With vdW-DF, we obtain for Ni2In (P6_3/mmc) (in the unit cell of Cu2In) an electronic density of states near the Fermi level (within about 0.2 eV) of 0.798 states/eV per atom and a maximum local spin moment of 0.000 μB.